Computed values

DFT-PBEsol run on Rh7Au2 [P-31m] (remark: without LO-TO splitting) finished: top optical phonon = 231 cm⁻¹